La₄As₃Se in Pmmm by r2SCAN+rVV10 → atomic volume 29.1 Å^3/atom
YGaAl₂ in P4/mmm by r2SCAN → atomic volume 19.0 Å^3/atom
Hf₃Pd₂Al₇ in R3̄m by r2SCAN → atomic volume 16.6 Å^3/atom
Rb₂NaLi₂ReO₆ in C2/m by r2SCAN → atomic volume 14.8 Å^3/atom